Calculated properties

Crystal & Method & Remark & Result \\
\hline
cubic PdCu$_3$(100) on orthorhombic SrHfO$_3$(010) & r2SCAN+rVV10 with HSE06 band edges & this method failed a lab check: a barrier's change between two metals on one substrate & electron barrier 2.61 eV; hole barrier 3.14 eV \\
V$_3$Si contact to Si(111), with Li segregated at the interface & DFT-r2SCAN & - & interface energy 0.53 J/m² \\
V-terminated VB$_2$(0001) covered by Cu$_3$Au(111) & r2SCAN+rVV10 & - & work of separation 3.97 J/m²; work of adhesion (at most twice the metal's surface energy) 3.26 J/m²; contact angle 0 degrees; spacing 2.04 Å \\
hexagonal C(0001)/cubic LaAlO$_3$(110) & r2SCAN+rVV10 & - & shortest distance across 2.89 Å; interface dipole -0.24 eV \\
orthorhombic Y$_3$TaO$_7$(010) grown on cubic SrN$_2$O$_6$(100) & r2SCAN+rVV10 with HSE06 band edges & - & valence offset (film less substrate) 2.74 eV; conduction offset (film less substrate) 2.02 eV \\
PdIn contact to AlGaN$_2$(0001) & DFT-r2SCAN & - & interface energy 1.55 J/m² \\
P4/mmm TiAlN2(001) [rock salt (100)] on Pm-3m ScPt3(100) & r2SCAN+rVV10 & - & work of separation 3.73 J/m²; shortest distance across 2.43 Å; contact potential -2.61 eV \\
bilayer with MoSe$_2$ on top of In2Se3-down & r2SCAN+rVV10 with HSE06 band edges & this method failed a lab check: barrier for holes & hole barrier from the lower sheet into the upper 0.124 eV \\